1. hexagonal La2O3 (space group P-3m1), (Hf(La)–F(O)) defect complex, charge -1, spin 1/2, on the O site with 6 La at a mean 2.73 Å, about C1 symmetry, nucleus: La with 7 O at 2.32 to 2.73 Å, 3.85 Å from the atom with the most spin: HSE06 (remark: the cell is far too small for this state; the isotropic part lacks core polarization) isotropic hyperfine constant a_iso of ¹³⁹La 24.9 MHz, b(¹³⁹La) (A∥ = a_iso + 2b) -0.41 MHz